Simulation summary

At the PW91 level, ZnHf2N3I (space group P4/mmm, No. 123) (remark: doubtful) shows a density of states within about 0.4 eV of the Fermi level of 0.210 states/eV per atom.
According to PET-OMAD-S (machine-learned potential), a neutral Cd-on-As antisite defect (8-fold site) in RbCd4As3 (space group R-3m, No. 166) (32-atom cell, from the pure elements) has a formation energy of 0.92 eV.
At the DFT (r2SCAN) level, ordered In0.5Ga0.5As0.5Sb0.5 (space group R3m, No. 160) shows a computed band gap of 0.00 eV.
According to DFT-PBEsol, the MnFeGaBi (100) surface (space group Pmn21, No. 31) (6.2 Å film) has a density of states within about 0.2 eV of the Fermi level of 0.733 states/eV per atom, a spin polarisation near the Fermi level of -37.06 % and a largest spin moment on one atom of 3.247 μB.
At the DFT-PBE level, the B1 zinc oxide (110) surface (9.2 Å film) shows a mean distance to the nearest neighbour of 2.067 Å, a distance between the film's outermost nuclei of 7.554 Å and a shortest distance between two atoms of 2.041 Å.
According to MACE-MPA-0 (machine-learned potential), a neutral C interstitial in Ti5NbN6 (space group C2/m) (36-atom cell, from the pure elements) has a formation energy of 4.52 eV.
According to PW91, ordered BeCd2Zn0.5Hg0.5Se4 (space group Cm, No. 8) has an electron effective mass of 0.09 m_e.
According to DFT-PBE, the ZrTaC2 (110) surface (space group P4/mmm, No. 123) (6.9 Å film) has a density of states within about 0.2 eV of the Fermi level of 0.288 states/eV per atom.